Simulation summary

α-cristobalite SiO2(101) with 4.9 single silanols per nm², reaction O-Hf(C5H5)(NMe2)2* + HCOOH → O-Hf(C5H5)(NMe2)(O2CH)* + HNMe2 (co-reactant's ligand exchange; following O-H* + HfCp(NMe2)3 → O-Hf(C5H5)(NMe2)2* + HNMe2; the grafted Hf is bonded to one O of the surface), 1.63 nm² cell by transition-state theory on r2SCAN+rVV10 (remark: this method missed its lab check on barriers) → log10 of the rate of crossing the barrier in s⁻¹ (from the gas at 1 Torr, per free site, 200 °C) 4.9, log10 of the rate of crossing the barrier in s⁻¹ (from the gas at 1 Torr, per free site, 300 °C) 4.2, log10 of the rate of crossing the barrier in s⁻¹ (from the gas at 1 Torr, per free site, 400 °C) 3.8
F-terminated Si(110) (one F per surface Si atom), etch step (*Si)(*SiF)2SiF + MeOH(g) → (*Si)(*SiF)2Si(OCH3) + HF(g) (MeOH replacing F), 1.25 nm² cell by transition-state theory on RPBE//r2SCAN+rVV10 (remark: r2SCAN+rVV10 missed its lab check on barriers) → log10 of the rate of crossing the barrier in s⁻¹ (from the gas at 1 Torr, per free site, 25 °C) -22.6, log10 of the rate of crossing the barrier in s⁻¹ (from the gas at 1 Torr, per free site, 250 °C) -12.4, log10 of the rate of crossing the barrier in s⁻¹ (from the gas at 1 Torr, per free site, 600 °C) -6.9